DFT results

DFT (r2SCAN) gives an O atom (bonded to 1 In, 1 Ga and 2 Zn; 3.85 Å from the defect) at an O vacancy holding two H (charge 0; as two H on metals; the missing O was bonded to 1 In and 2 Ga; nearest metals Ga at 2.0 Å, Ga at 2.0 Å, In at 2.4 Å, Zn at 2.9 Å and Zn at 3.0 Å) in InGaZnO₄ (amorphous) (remark: such values missed their lab check; a learned potential made the glass) an oxygen-17 quadrupolar coupling C_Q of -2.28 MHz and a ηQ of 0.53.